First-principles data

| Compound | Symmetry | Method | Result |
|---|---|---|---|
| Cs6Ag2Br3Cl | C2/m | r2SCAN + spin-orbit coupling | valence-band spin splitting Δ_v 0.00 meV; k-linear spin-splitting coefficient of the valence band 0.00 eV Å; conduction-band spin splitting 0.00 meV; spin-splitting coefficient α for conduction electrons 0.00 eV Å |
| Ca4SiN4 | P21/c | r2SCAN + spin-orbit coupling | valence-band spin splitting Δ_v 0.00 meV; k-linear spin-splitting coefficient of the valence band 0.00 eV Å; conduction-band spin splitting 0.00 meV; spin-splitting coefficient α for conduction electrons 0.00 eV Å |
| C9H10O4 | No. 2 | r2SCAN + spin-orbit coupling | valence-band spin splitting Δ_v 0.00 meV; k-linear spin-splitting coefficient of the valence band 0.00 eV Å; conduction-band spin splitting 0.00 meV; spin-splitting coefficient α for conduction electrons 0.00 eV Å |
| K3VTe2Se2 | Fmm2 | r2SCAN + spin-orbit coupling | valence-band spin splitting Δ_v 0.00 meV; conduction-band spin splitting 0.00 meV; spin-splitting coefficient α for conduction electrons 0.09 eV Å |
| YF3 (yttrium fluoride) | No. 194 | r2SCAN + spin-orbit coupling | valence-band spin splitting Δ_v 0.00 meV; k-linear spin-splitting coefficient of the valence band 0.00 eV Å; conduction-band spin splitting 0.00 meV; spin-splitting coefficient α for conduction electrons 0.00 eV Å |
| SrYSi4N7 | No. 186 | r2SCAN + spin-orbit coupling | valence-band spin splitting Δ_v 0.00 meV; conduction-band spin splitting 0.00 meV |
| RbCuTiSeS2 | No. 11 | r2SCAN + spin-orbit coupling | valence-band spin splitting Δ_v 0.00 meV; k-linear spin-splitting coefficient of the valence band 0.00 eV Å; conduction-band spin splitting 0.00 meV; spin-splitting coefficient α for conduction electrons 0.00 eV Å |
| Cs2NaBiBr6 | No. 14 | r2SCAN + spin-orbit coupling | valence-band spin splitting Δ_v 0.00 meV; k-linear spin-splitting coefficient of the valence band 0.00 eV Å; conduction-band spin splitting 0.00 meV; spin-splitting coefficient α for conduction electrons 0.00 eV Å |